First-principles data

Within r2SCAN, a (010)-oriented surface of orthorhombic La3NiSi3 in Imm2, no. 44 (t_film = 4.3 Å) is found to have a WF of 2.86 eV. A (100) surface slab of CrTa4 (≈7-Å-thick layer, film plane {210} in the underlying cubic frame, outermost Ta exchanged for Hf) was studied in HSE06, where its WF equals 3.60 eV. A (001)-oriented surface of orthorhombic Rh2Ti in Pnma, no. 62 (t_film = 15.6 Å) was studied in PBEsol, where its WF equals 4.43 eV. Within PBEsol, the (010) surface of In4GaTe5 in Immm (12.3 Å film) is found to have a WF of 4.40 eV. Within r2SCAN+SOC, a (10-10)-oriented surface of trigonal ScSe2Y in P-3m1, no. 164 (t_film = 9.9 Å) is found to have a WF of 3.45 eV. Within HSE06, the (110) surface of MnBiO4 in I41/amd (10.2 Å film) is found to have a WF of 6.28 eV. Within PBEsol, a (100)-oriented surface of tetragonal Ga3LaNi in I-4m2, no. 119 (t_film = 4.2 Å) is found to have a WF of 4.05 eV. A (110)-oriented surface of orthorhombic Cs2Ni3S4 in Fmmm, no. 69 (t_film = 7.6 Å) was studied in r2SCAN+rVV10, where its WF equals 3.57 eV.